Calculated properties

Compound  Case  Theory  Remark  Thermochemical threshold energy at 0 K [eV]
gas-phase dissociative electron attachment e⁻ + NbCl5(NCMe) → NbCl4(NCMe) + Cl⁻  NCMe: acetonitrile  r²SCAN-D4//ωB97X-D3(BJ)  not checked against measurements  -0.50
the gas-phase dissociative ionization e⁻ + V(SiMe3)Cl3 → V(SiMe3)Cl2 + Cl⁺ + 2 e⁻  -  PBE0-D3(BJ)//ωB97X-D3(BJ)  not checked against measurements  16.59